DFT results

Within r²SCAN+rVV10, La3CuN3 [P4/mmm] is found to have a total magnetic moment per atom of 0.00 μB/atom.

Ta4NbB6 [Cmmm] was studied in DFT (r2SCAN), where its principal plasma energy ratio ħω_p,mid/ħω_p,max equals 0.96, its solar-weighted absorptance of a planar surface equals 40 %, its visible light transmission (VLT) at 10 nm film thickness equals 24 %, its −ε1/ε2 at 633 nm equals 0.07, its spectral reflectance at 633 nm equals 56 % and its reflectivity difference ΔR between polarisations at λ = 633 nm equals 5 points.

WGe2 [Pnma] was studied in DFT (r2SCAN), where its shear elastic modulus equals 130 GPa and its E equals 316 GPa.

Within DFT (r2SCAN), Sr2AgIn3 [P3m1] is found to have a width of the energy window where the principal components of Re ε differ in sign of 0.00 eV, a chroma C* of 8, a L* value of 84, a CIE a* of -4, a CIE b* of 7 and a smallest principal value of ħω_p of 3.59 eV.